DFT results

GaTa₄Ge (I422) by HSEsol+SOC -> computed energy band gap 0.0 eV
AlAuS₂ (R3̄m) by PBEsol -> volume 19 Å³ per atom